formula; space group; theory; ΔEf [eV/atom]
SbAsOSeS; P21/c; r²SCAN+D4; -0.55
AuAlS2; Pna21; HSE06; -0.75